formula  system  theory  remark  transition level below conduction band (+1/-1) [eV]
Cl_O in low-density a-InGaZnO₄ (4.75 g/cm³)  oxygen site, original nearest neighbors: Ga 1.80 Å, Zn 1.91 Å, Zn 2.10 Å  HSE06 (relaxed in HSE06)  a learned potential made the glass; not checked against measurements; one site in one model  -0.36